DFT results

orthorhombic Zr₂CSi [Pmn2₁] by PET-OMat-S (machine-learned potential) (remark: doubtful: it relaxed to a cell whose proportions differ from the given one's by over 8%) => formation enthalpy -0.54 eV/atom